{"compound": "Σ77 (8-23)[11-2] symmetric tilt grain boundary in diamond-cubic Si", "method": "PBEsol", "remark": "from thin grains and few k-points, so it can be tenths of an eV off", "position of the highest occupied level relative to the bulk valence band edge [eV]": -0.14, "lowest unoccupied level relative to the bulk conduction band minimum [eV]": 0.29}
{"compound": "Σ25 (430)[001] symmetric tilt grain boundary in diamond-cubic C", "method": "PBEsol", "remark": "from thin grains and few k-points, so it can be tenths of an eV off", "position of the highest occupied level relative to the bulk valence band edge [eV]": 0.05, "lowest unoccupied level relative to the bulk conduction band minimum [eV]": -0.94}